Simulation summary

PBEsol on HSE06 geometries gives a pair made of the Ge vacancy and interstitial F (V_{Ge}–Fᵢ) in zinc-blende Si₀.₅Ge₀.₅ (an ordered alloy, charge -1, spin 1, about Cs symmetry, nucleus: Ge with 3 Si at 2.39 to 2.42 Å, with the most spin, mean of 3 alike) (remark: the isotropic part lacks core polarization) an isotropic ⁷³Ge hyperfine constant of -87.8 MHz and a uniaxial part (A∥ − A_iso)/2 of the Ge-73 hyperfine tensor of -5.10 MHz.
PBEsol on HSE06 geometries gives a vacancy of Ge next to interstitial O in diamond-cubic Ge in Fd-3m (at the measured lattice, charge -1, spin 1/2, about Cs symmetry, nucleus: Ge with 4 Ge at 2.45 to 2.48 Å, 6.5 Å from the atom with the most spin) (remark: probably depends on the cell's size; sensitive to the k-mesh; the isotropic part lacks core polarization) an isotropic ⁷³Ge hyperfine constant of -12.0 MHz and a uniaxial part (A∥ − A_iso)/2 of the Ge-73 hyperfine tensor of -0.30 MHz.